Task: estimate the HSE06 result for a (1 1 0) slab of MgIrCoAl [F-43m, No. 216] (16.8-Å-thick slab).
Answer: magnetic moment 0.3 μ_B/atom

Task: estimate the HSE06 result for a (0 0 1) slab of FeCo3Ge [Cmcm, No. 63] (7.9-Å-thick slab).
Answer: magnetic moment 1.7 μ_B/atom

Task: estimate the HSE06 result for a film with its surfaces parallel to the (101) planes of Fe3Pt2Pd (film thickness ca. 10 Å, Miller indices {301} in the underlying tetragonal lattice, Mn substitution at the outermost Pt positions).
Answer: magnetic moment 2.1 μ_B/atom

Q: What does r2SCAN give for a (1 0 0) slab of Co2Ni3Cu2 [I4mm, No. 107] (3.7-Å-thick slab)?
A: The magnetic moment is 0.9 μ_B/atom.

Task: estimate the HSE06 result for a (0 0 1) slab of TiNiP [Pnma, No. 62] (6.9-Å-thick slab).
Answer: magnetic moment 0.3 μ_B/atom

Task: estimate the LDA result for Ti3Ir2CoIn2Al [Amm2, No. 38].
Answer: magnetic moment 0.0 μ_B/atom

Q: What does r2SCAN+rVV10 give for a two-dimensional crystal of Hf2VS6 [R-3, No. 148] (1L nanosheet)?
A: The magnetic moment is 0.1 μ_B/atom.

Task: estimate the r2SCAN result for a (0 0 1) slab of LiFeSi2O6 pyroxene [C2/c, No. 15] (9.9-Å-thick slab) (remark: not the ground state).
Answer: magnetic moment 0.5 μ_B/atom

Q: What does PBEsol give for In2FeRuGa2 [Amm2]?
A: The magnetic moment is 0.1 μ_B/atom.

Q: What does PBEsol give for Fe2Co3Ge [P-3m1, No. 164]?
A: The magnetic moment is 1.6 μ_B/atom.

Task: estimate the vdW-DF2 result for Pu2O3 [P-3m1, No. 164].
Answer: magnetic moment 2.0 μ_B/atom

Task: estimate the MS-PBEl result for a (1 0 0) slab of IrCo2Pt [P4/nmm, No. 129] (7.4-Å-thick slab).
Answer: magnetic moment 1.1 μ_B/atom

Task: estimate the PBEsol result for BaIrGeO6 [P312] (remark: not the ground state).
Answer: magnetic moment 0.2 μ_B/atom

Q: What does r2SCAN give for a (0 1 0) slab of Fe4Co [Fmmm, No. 69] (4.0-Å-thick slab)?
A: The magnetic moment is 2.7 μ_B/atom.

Q: What does r2SCAN+rVV10 give for a two-dimensional crystal of MnS2 [R-3m, No. 166] (4-layer slab)?
A: The magnetic moment is 1.0 μ_B/atom.

Task: estimate the PBEsol result for TmZnSn2 [P4/nmm, No. 129].
Answer: magnetic moment 0.3 μ_B/atom